{"compound": "hafnium niobium phosphide HfNb2P", "space_group": "Cmcm, No. 63", "system": "titanium atom occupying a hafnium lattice site (Ti_{Hf}), 1 out of 6", "method": "HSE06", "ΔE_sub [eV]": 0.43}
{"compound": "Mo2S2SeTe", "space_group": "P-6m2", "system": "I substituting for Se, 1 in 6", "method": "r2SCAN+D3(BJ)", "ΔE_sub [eV]": 1.73}
{"compound": "Pd13Al9 intermetallic", "space_group": "P-3m1, No. 164", "system": "tin atom occupying an aluminum lattice site (Sn_{Al}) (site 1 of 3), 1 out of 18", "method": "PBEsol", "remark": "doubtful", "ΔE_sub [eV]": 0.72}
{"compound": "barium titanium lead oxide Ba3Ti2PbO9", "space_group": "P-3m1, No. 164", "system": "chlorine atom occupying an oxygen lattice site (Cl_{O}) (next to 2 Ti), 1 out of 18", "method": "HSE06", "remark": "doubtful: it includes the strain energy of another functional's geometry", "ΔE_sub [eV]": 2.80}
{"compound": "sodium scandium fluoride Na3ScF6", "space_group": "P21/c, No. 14", "system": "cadmium atom occupying a scandium lattice site (Cd_{Sc}), 1 out of 4", "method": "PBEsol", "ΔE_sub [eV]": 10.05}
{"compound": "tantalum niobium tungsten sulfide Ta2NbWS8", "space_group": "Pmm2, No. 25", "system": "bromine atom occupying a sulfur lattice site (Br_{S}) (site 4 of 4), 1 out of 32", "method": "rVV10", "ΔE_sub [eV]": -0.10}
{"compound": "potassium palladium nickel hydride K2PdNiH6", "space_group": "P-3m1, No. 164", "system": "aluminum atom occupying a nickel lattice site (Al_{Ni}), 1 out of 6", "method": "SevenNet-l3i5 (machine-learned potential)", "ΔE_sub [eV]": -0.82}
{"compound": "Ga2Al2N3P", "space_group": "R3m", "system": "Sc substituting for Al (3-fold site), 1 in 8", "method": "r²SCAN", "ΔE_sub [eV]": -0.85}
{"compound": "tungsten titanium carbide WTiC2", "space_group": "Pmm2, No. 25", "system": "zirconium atom occupying a titanium lattice site (Zr_{Ti}), 1 out of 8", "method": "PBEsol", "ΔE_sub [eV]": 0.30}
{"compound": "In7AlAs5Sb3", "space_group": "Pm, No. 6", "system": "germanium atom occupying an antimony lattice site (Ge_{Sb}) (site 1 of 3), 1 out of 6", "method": "r2SCAN+rVV10", "ΔE_sub [eV]": 1.01}
{"compound": "titanium tantalum niobium carbide TiTa4NbC6", "space_group": "Pmm2, No. 25", "system": "tin atom occupying a niobium lattice site (Sn_{Nb}), 1 out of 4", "method": "SevenNet-0 (machine-learned potential)", "ΔE_sub [eV]": 4.49}
{"compound": "skutterudite EuFe4P12", "system": "manganese atom occupying an iron lattice site (Mn_{Fe}), 1 out of 8", "method": "OFR2", "remark": "doubtful: it includes the strain energy of another functional's geometry", "ΔE_sub [eV]": 0.37}
{"compound": "Bi2Ge3O9", "space_group": "P63/m, No. 176", "system": "nickel atom occupying a germanium lattice site (Ni_{Ge}), 1 out of 6", "method": "PBEsol", "ΔE_sub [eV]": 4.90}
{"compound": "CsYZnTe3", "space_group": "Cmcm", "system": "Bi substituting for Y, 1 in 6", "method": "MACE-MPA-0+D3(BJ) (machine-learned potential)", "ΔE_sub [eV]": 3.33}
{"compound": "hafnium germanide Hf3Ge2", "space_group": "P4/mbm, No. 127", "system": "chromium atom occupying a germanium lattice site (Cr_{Ge}), 1 out of 12", "method": "r²SCAN", "ΔE_sub [eV]": 3.09}
{"compound": "CaPbF6", "space_group": "Fm-3m", "system": "V substituting for Pb, 1 in 4", "method": "WC", "remark": "doubtful: it includes the strain energy of another functional's geometry", "ΔE_sub [eV]": -5.14}